[PBEsol] rhombohedral barium titanate (R3m, #160), neutral oxygen monovacancy, 35-atom cell, from the pure elements: formation energy = 5.12 eV
[r²SCAN] lanthanum scandium aluminum oxide La2ScAlO6 (R-3, #148), neutral antisite scandium on the lanthanum sublattice, 30-atom cell, from the pure elements (remark: doubtful: it includes the strain energy of another functional's geometry): formation energy = 1.31 eV
[PBE] ordered Sn0.375Si0.125Ge0.5 (Cm, #8), neutral germanium monovacancy (next to 3 Ge and 1 Si), under -0.5% of biaxial strain in the (11-20) plane (on the ordered crystal's own axes), 32-atom cell, from the pure elements (remark: doubtful): formation energy = 1.84 eV
[PBE] ordered InP0.4As0.6 (Cm, #8), neutral arsenic monovacancy (site 2 of 3), 30-atom cell, from the pure elements: formation energy = 2.34 eV
[r²SCAN] ordered In0.2Ga0.8N (I-4, #82), neutral nitrogen monovacancy (next to 4 Ga), 30-atom cell, from the pure elements: formation energy = 4.16 eV
[PET-OMat-S (machine-learned potential)] SnSi5C6 (P3m1, #156), neutral silicon monovacancy (site 2 of 5), 48-atom cell, from the pure elements: formation energy = 6.60 eV
[optB88-vdW] ferroelectric lithium tantalate (R3c, #161), neutral oxygen monovacancy, 40-atom cell, from the pure elements (remark: doubtful: it includes the strain energy of another functional's geometry): formation energy = 6.90 eV
[RPBE] ordered Cs0.5K0.5HF2 (I422, #97), neutral antisite potassium on the cesium sublattice, under -1.5% of biaxial strain in the (001) plane, 32-atom cell, from the pure elements (remark: doubtful: it includes the strain energy of another functional's geometry): formation energy = -0.76 eV